First-principles data

monoclinic Ni5AgCu4Sn2 (Cm, monoclinic) by DFT-r2SCAN → formation energy from the elements 0.03 eV/atom
tetragonal ScPdAs2 (P4/nmm, tetragonal) by DFT-PBEsol → formation energy from the elements -0.82 eV/atom
monoclinic MoVS3Se (Pm, monoclinic) by DFT-HSE06 (remark: doubtful: it includes the strain energy of another functional's geometry) → formation energy from the elements -0.76 eV/atom
monoclinic TiWCoAl6 (P2, monoclinic) by DFT-PBEsol → formation energy from the elements -0.16 eV/atom
orthorhombic MgCd2SnSe4 (Imm2, orthorhombic) by DFT-HSE06 (remark: doubtful: it includes the strain energy of another functional's geometry) → formation energy from the elements -0.44 eV/atom
Sr4SO3 (P-43m) by MS-B86bl → formation energy from the elements -2.28 eV/atom
rhombohedral Mg2ScN (R-3m, rhombohedral) by RPA@r²SCAN → formation energy from the elements -0.37 eV/atom
GaB3P2Sb2 (Amm2) by DFT-r2SCAN → formation energy from the elements 0.14 eV/atom
trigonal Pb3Cl4Br2 (P-3m1, trigonal) by DFT-PBEsol → formation energy from the elements -1.13 eV/atom
monoclinic CuAgIn2S3Te (Cm, monoclinic) by MACE-MPA-0+D3(BJ) (machine-learned potential) → formation energy from the elements -0.41 eV/atom
rhombohedral Li4MgP2 (R-3m, rhombohedral) by MACE-MPA-0 (machine-learned potential) → formation energy from the elements -0.56 eV/atom
trigonal Sc6O (P-31m, trigonal) by MS2 (remark: doubtful: it includes the strain energy of another functional's geometry) → formation energy from the elements -0.89 eV/atom
hexagonal Y3CuAg2Mg3 (P-62m, hexagonal) by PET-MAD-S 1.6 (machine-learned potential) → formation energy from the elements -0.28 eV/atom
cubic LaAu4Ag (F-43m, cubic) by DFT-HSE06 → formation energy from the elements -0.49 eV/atom
trigonal Ca2PbCl6 (P-31m, trigonal) by rev-vdW-DF2 → formation energy from the elements -2.14 eV/atom
trigonal CaMg2Hf9C3 (P-3m1, trigonal) by MACE-MPA-0 (machine-learned potential) → formation energy from the elements -0.22 eV/atom
rhombohedral ordered Ge0.125Si0.875 (R-3m, rhombohedral) by DFT-r2SCAN → formation energy from the elements 0.01 eV/atom
In3Al2P5 (R-3m) by DFT-HSE06 (remark: doubtful: it includes the strain energy of another functional's geometry) → formation energy from the elements -0.12 eV/atom
trigonal Li2TiCl6 (P-31m, trigonal) by r²SCAN+D3(BJ) → formation energy from the elements -1.99 eV/atom
triclinic K2AuI3Br2 (P-1, triclinic) by BEEF-vdW (remark: doubtful: it includes the strain energy of another functional's geometry) → formation energy from the elements -1.03 eV/atom
RbHg4Bi3 (P4/mmm) by DFT-PBEsol → formation energy from the elements -0.09 eV/atom
tetragonal TaCo5Al4 (P4/mmm, tetragonal) by rSCAN (remark: doubtful: it includes the strain energy of another functional's geometry) → formation energy from the elements -0.47 eV/atom
tetragonal RuCo2NiAl4 (P4/mmm, tetragonal) by DFT-r2SCAN (remark: doubtful) → formation energy from the elements -0.63 eV/atom
monoclinic Co2MnNi6 (C2/m, monoclinic) by DFT-r2SCAN → formation energy from the elements -0.05 eV/atom
Ge2AlTaO6 (R-3), R-3 order with 100% unlike pairs by MACE-MPA-0 (machine-learned potential) (remark: doubtful: it includes the strain energy of another functional's geometry) → formation energy from the elements -2.34 eV/atom
Zn2In2N2SO (Pm) by DFT-HSE06 (remark: doubtful: it includes the strain energy of another functional's geometry) → formation energy from the elements -0.48 eV/atom
MgSc2Fe (P4/mmm) by DFT-PBEsol → formation energy from the elements -0.16 eV/atom
Cd2Zn3Te5 (I-4m2) by SCAN+rVV10 (remark: doubtful: it includes the strain energy of another functional's geometry) → formation energy from the elements -0.43 eV/atom
tetragonal FeCo2Rh (I4/mmm, tetragonal) by BLYP (remark: doubtful: it includes the strain energy of another functional's geometry) → formation energy from the elements 0.10 eV/atom
monoclinic RhSb3Se3S5 (Cm, monoclinic) by SevenNet-0 (machine-learned potential) (remark: doubtful: it includes the strain energy of another functional's geometry) → formation energy from the elements -0.21 eV/atom
hexagonal CaAgAs (P63mc, hexagonal) by DFT-PBEsol → formation energy from the elements -0.77 eV/atom
tetragonal Ga5PAs2Sb2 (I-4m2, tetragonal) by PET-OMAD-S+D3(BJ) (machine-learned potential) → formation energy from the elements -0.17 eV/atom